{"compound": "VTiHf2N4", "space_group": "R-3m", "method": "DFT-PBEsol", "elastic constant C33 [GPa]": 479.0, "elastic constant C44 [GPa]": 212.5, "Poisson's ratio from the Hill-averaged bulk and shear moduli": 0.246, "longitudinal acoustic velocity (polycrystalline average) [km/s]": 7.046, "polycrystalline shear wave velocity [km/s]": 4.088, "elastic-constant Debye temperature TD [K]": 622.9}
{"compound": "ZnCd7Se8", "space_group": "Cm", "system": "neutral Se vacancy defect (site 8 of 8), 32-atom cell, from the pure elements", "method": "rev-vdW-DF2", "remark": "doubtful: it includes the strain energy of another functional's geometry", "formation energy [eV]": 2.3}
{"compound": "AlMoSr2O6", "space_group": "Fm-3m", "system": "neutral Al vacancy defect, 40-atom cell", "method": "DFT (LDA)", "DOS within ~0.4 eV of EF [states/eV per atom]": 0.170, "net μ_spin per cell [μB]": 0.002, "largest atomic spin magnetic moment [μB]": 0.000}
{"compound": "In4Zr5Hf", "space_group": "P4/mmm", "system": "(110)-oriented surface, 8.8 Å film", "method": "DFT-PBEsol", "DOS within ~0.2 eV of EF [states/eV per atom]": 1.113}
{"compound": "InZnZr4", "space_group": "C2/m", "system": "(110)-oriented surface, 3.6 Å film", "method": "DFT-PBEsol", "remark": "doubtful", "DOS within ~0.2 eV of EF [states/eV per atom]": 1.008}
{"compound": "Pb4O2SBr2", "space_group": "C2/m", "method": "DFT-HSE06", "heat of formation [eV atom⁻¹]": -1.0}
{"compound": "L12-ordered Pt3Cr", "system": "substitutional Co on the Cr site, 1 in 8", "method": "DFT-HSE06", "DOS within ~0.4 eV of EF [states/eV per atom]": 0.766, "spin polarisation in the vicinity of the Fermi level [%]": 22.33, "largest atomic spin magnetic moment [μB]": 3.444}
{"compound": "Ti2PS2", "space_group": "R-3m", "system": "sheet, 1 layer", "method": "optB88-vdW", "work function [eV]": 5.8}
{"compound": "Sn2S3", "space_group": "C2/m", "method": "OFR2", "DOS within ~0.4 eV of EF [states/eV per atom]": 0.327}
{"compound": "AlPtRh2", "space_group": "I-4m2", "method": "HISS", "DOS within ~0.4 eV of EF [states/eV per atom]": 0.647}
{"compound": "Zn5Cu4Ba2", "space_group": "C2/m", "system": "(100)-oriented surface, 15.3 Å film", "method": "r²SCAN+SOC", "DOS within ~0.2 eV of EF [states/eV per atom]": 0.451}
{"compound": "Sc5Si3", "space_group": "P6_3/mcm", "system": "substitutional Cd on the Sc site (15-fold site), 1 in 20", "method": "SG4", "remark": "doubtful: it includes the strain energy of another functional's geometry", "energy of substitution [eV]": 1.4}